DFT results

crystal; case; functional; remark; equilibrium charge state for E_F = E_VBM of a-In2O3 [e]; thermodynamically stable charge state for E_F at the a-In2O3 CBM [e]
V_O–2Cl complex near the interface of a-HfO2 on a-In2O3; 0.6 Å deep in a-In2O3, measured from interface 1; DFT-r2SCAN; "one site in one model; shallow levels aren't counted; includes a wider rearrangement of the stack"; 2; 0.00